First-principles data

PBE gives the neutral Vac_Se defect in rhombohedral Sn2SeTe (R-3m) (28-site supercell, all Δμ = 0 relative to the elemental phases) (remark: doubtful: it includes the strain energy of another functional's geometry) a formation energy E_f of 1.6 eV. PBE gives monoclinic Al8TaNbTi2 (Cm) (remark: doubtful: it includes the strain energy of another functional's geometry) a ΔH_mix relative to Ti3TaAl8 (Cm) and Nb3TaAl8 (Cm) of -1.731 meV atom⁻¹. PBEsol gives the (001) rock salt yttrium nitride surface (9.7 Å thick film) an electron affinity of 3.1 eV. r2SCAN gives a 2D sheet of rhombohedral Bi2MnTe4 (R-3m) (2L) an E_vac − E_VBM of 4.7 eV.